Simulation summary

a learned potential, on slabs that it relaxed and DFT didn't run on Ni3Zn3Pb (Cmcm) finished: area-weighted surface energy of the Wulff shape (MLIP-relaxed slabs, no DFT relaxation) = 0.95 J/m2, area fraction of the dominant facet family in the Wulff shape (MLIP-relaxed slabs, no DFT relaxation) = 55 %, flatness of the Wulff construction from slabs optimized with a machine-learned interatomic potential and not with DFT = 2.61, Wulff shape elongation (MLIP-relaxed slabs, no DFT relaxation) = 1.05, sphericity of the equilibrium crystal shape from slabs relaxed with a machine-learning potential rather than DFT = 0.79
a learned potential, on slabs that it relaxed and DFT didn't run on cubic Ti₁₂SiO₄N₁₂ (I-43m), face: (1 0 0) finished: area-weighted surface energy of the Wulff shape (MLIP-relaxed slabs, no DFT relaxation) = 1.37 J/m2, area fraction of the dominant facet family in the Wulff shape (MLIP-relaxed slabs, no DFT relaxation) = 100 %, flatness of the Wulff construction from slabs optimized with a machine-learned interatomic potential and not with DFT = 1, Wulff shape elongation (MLIP-relaxed slabs, no DFT relaxation) = 1, sphericity of the equilibrium crystal shape from slabs relaxed with a machine-learning potential rather than DFT = 0.81, proportion of the equilibrium habit covered by {100} faces, based on MLP-relaxed slabs without DFT re-relaxation = 100 %
a learned potential, on slabs that it relaxed and DFT didn't run on trigonal Cs₂Hf₄Ti₃C₁₄Te₆Se₆ (P3) finished: area-weighted surface energy of the Wulff shape (MLIP-relaxed slabs, no DFT relaxation) = 0.42 J/m2, area fraction of the dominant facet family in the Wulff shape (MLIP-relaxed slabs, no DFT relaxation) = 75 %, flatness of the Wulff construction from slabs optimized with a machine-learned interatomic potential and not with DFT = 5.97, Wulff shape elongation (MLIP-relaxed slabs, no DFT relaxation) = 1, sphericity of the equilibrium crystal shape from slabs relaxed with a machine-learning potential rather than DFT = 0.58
a learned potential, on slabs that it relaxed and DFT didn't run on NaB3As (P-3m1) finished: area-weighted surface energy of the Wulff shape (MLIP-relaxed slabs, no DFT relaxation) = 0.69 J/m2, area fraction of the dominant facet family in the Wulff shape (MLIP-relaxed slabs, no DFT relaxation) = 70 %, flatness of the Wulff construction from slabs optimized with a machine-learned interatomic potential and not with DFT = 4.35, Wulff shape elongation (MLIP-relaxed slabs, no DFT relaxation) = 1, sphericity of the equilibrium crystal shape from slabs relaxed with a machine-learning potential rather than DFT = 0.65
a learned potential, on slabs that it relaxed and DFT didn't run on tetragonal Ta₈SbSe (P4) finished: area-weighted surface energy of the Wulff shape (MLIP-relaxed slabs, no DFT relaxation) = 1.18 J/m2, area fraction of the dominant facet family in the Wulff shape (MLIP-relaxed slabs, no DFT relaxation) = 64 %, flatness of the Wulff construction from slabs optimized with a machine-learned interatomic potential and not with DFT = 3.33, Wulff shape elongation (MLIP-relaxed slabs, no DFT relaxation) = 1, sphericity of the equilibrium crystal shape from slabs relaxed with a machine-learning potential rather than DFT = 0.71
a learned potential, on slabs that it relaxed and DFT didn't run on hexagonal CaFe₃Ga₂ intermetallic (P6/mmm) finished: area-weighted surface energy of the Wulff shape (MLIP-relaxed slabs, no DFT relaxation) = 1.61 J/m2, area fraction of the dominant facet family in the Wulff shape (MLIP-relaxed slabs, no DFT relaxation) = 31 %, flatness of the Wulff construction from slabs optimized with a machine-learned interatomic potential and not with DFT = 1, Wulff shape elongation (MLIP-relaxed slabs, no DFT relaxation) = 1.24, sphericity of the equilibrium crystal shape from slabs relaxed with a machine-learning potential rather than DFT = 0.97
a learned potential, on slabs that it relaxed and DFT didn't run on tetragonal copper sulfide Cu₇S (P4/nmm) finished: area-weighted surface energy of the Wulff shape (MLIP-relaxed slabs, no DFT relaxation) = 0.56 J/m2, area fraction of the dominant facet family in the Wulff shape (MLIP-relaxed slabs, no DFT relaxation) = 67 %, flatness of the Wulff construction from slabs optimized with a machine-learned interatomic potential and not with DFT = 4.32, Wulff shape elongation (MLIP-relaxed slabs, no DFT relaxation) = 1, sphericity of the equilibrium crystal shape from slabs relaxed with a machine-learning potential rather than DFT = 0.66
a learned potential, on slabs that it relaxed and DFT didn't run on trigonal barium iridium oxide BaIr₂O₆ (P-31m) finished: area-weighted surface energy of the Wulff shape (MLIP-relaxed slabs, no DFT relaxation) = 0.93 J/m2, area fraction of the dominant facet family in the Wulff shape (MLIP-relaxed slabs, no DFT relaxation) = 72 %, flatness of the Wulff construction from slabs optimized with a machine-learned interatomic potential and not with DFT = 1.32, Wulff shape elongation (MLIP-relaxed slabs, no DFT relaxation) = 1, sphericity of the equilibrium crystal shape from slabs relaxed with a machine-learning potential rather than DFT = 0.91